Q: What does transition-state theory on optB88-vdW//r2SCAN+rVV10 give for bis(tert-butylimido)bis(dimethylamido)molybdenum adsorbed on OH-covered Cu2O(100) (5.6 bridging OH per nm²), a model for native Cu oxide (surface cell area 1.43 nm²) (remark: not checked against measurements)?
A: The Arrhenius activation energy E_a,des for desorption of the intact molecule, T = 250 °C is 1.30 eV, the log10(k_des/s⁻¹) for molecular desorption at 150 °C is 5.4, the log10(k_des/s⁻¹) for molecular desorption at 250 °C is 8.4, the log10(k_des/s⁻¹) for molecular desorption at 350 °C is 10.4 and the log10(k_des/s⁻¹) for molecular desorption at 450 °C is 11.8.

Q: What does LAK + Boltzmann transport with a constant mean free path give for Ca2Os3B5 (C2, #5) (r²SCAN geometry, b < c < a setting) (remark: the same calculation in r2SCAN missed its lab check; the mean Hall coefficient's sign depends on the scattering that is assumed)?
A: The direction-averaged ordinary low-field Hall coefficient R_H at 295 K (negative for electrons) is -0.331 ×10⁻¹⁰ m³/C.

Task: estimate the HSE06 on r2SCAN geometries (VASP) result for Tl on In's site at the intrinsic stacking fault on (111) in InP (F-43m) (charge 0, relative to its site in the bulk) (remark: not checked against measurements).
Answer: segregation energy in a hexagonally stacked layer 0.4 Å from the fault centre towards the cation face 0.008 eV and site energy at 3.0 Å from the fault center toward the anion face (hexagonal stacking) 0.000 eV

Q: What does ωB97M-V//ωB97X-D3(BJ) give for electron attachment to an isolated Cr(PF3)2 molecule with dissociation into neutral Cr(PF3) and the PF3⁻ anion (remark: not checked against measurements)?
A: The thermodynamic threshold (T = 0 K) is 0.67 eV.

Task: estimate the r2SCAN+rVV10 result for the polar Pca2₁ phase of ZrO2 with 3.12 cat.% Sr and compensating vacancies on 1.56% of O sites ((001)-oriented film at -2% biaxial strain, single Zr31SrO63 special quasirandom structure).
Answer: average Born effective charge of Sr 2.68 e, average Born effective charge of Zr 5.35 e and average Born effective charge of O -2.68 e

Task: estimate the r²SCAN result for O vacancy near the amorphous SiO2/amorphous InGaZnO4 interface (a-InGaZnO4 side, 3.3 Å from interface 1, local coordination 1 Ga + 1 In + 2 Zn) (remark: one site in one model; one charge is only metastable; the glass itself may hold the carrier; includes a wider rearrangement of the stack; not converged with the cell's size; a lower structure may be missing; the same calculation in HSE06 missed its lab check).
Answer: +2/0 trap level above the valence band edge of amorphous InGaZnO4 1.96 eV

Task: estimate the HSE06 ΔSCF on r2SCAN geometries result for an O atom (of a hydroxyl; neighbours In at 2.18 Å (which has 3 O), In at 2.38 Å (6 O), In at 2.42 Å (5 O); H at 0.969 Å; 0.97 Å from the defect) at interstitial H (charge -1; as a hydroxyl; nearest metals Ga at 2.6 Å, In at 2.7 Å, In at 2.7 Å, In at 2.9 Å and Zn at 3.0 Å) in InGaZnO4 in a low-density amorphous state at 5.24 g/cm³ (remark: a learned potential made the glass; metals trap two of the electrons, and in HSE06 such forms are almost never as stable as charge +1; includes a lasting rearrangement of the glass; without the cell's charged background, about 0.2 eV higher per unit of positive charge).
Answer: O 1s core-level binding energy shift relative to the O average in the defect-free film 0.95 eV

Q: What does rev-vdW-DF2//r2SCAN+rVV10 give for pyridine adsorbed on bare monoclinic ZrO2(-111) (non-dissociative adsorption, θ = 0.75 nm⁻²)?
A: The adsorption energy (negative if bound) is -1.27 eV.